DFT results

Ba2PdCmO6 (Fm-3m) / r²SCAN / interband ε2 (3 eV): 2.8 / interband ε2 (5 eV): 3.8